Simulation summary

1. Fe2Pt2Ni7 in No. 12: GGA-PBEsol formation energy per atom -0.06 eV/atom